m-HfO2, W-vacancy pair (W_Hf–v_O), charge +1, spin 1/2, on the O site with 4 Hf at a mean 2.20 Å, about C1 symmetry, nucleus: Hf with 6 O at 2.04 to 2.20 Å, 3.4 Å from the atom with the most spin; PBEsol on HSE06 geometries (remark: hardly checked against measurements for such a metal; the isotropic part lacks core polarization); isotropic ¹⁷⁷Hf hyperfine coupling a: -12.2 MHz; axial ¹⁷⁷Hf hyperfine coupling b (A∥ = a + 2b): -0.92 MHz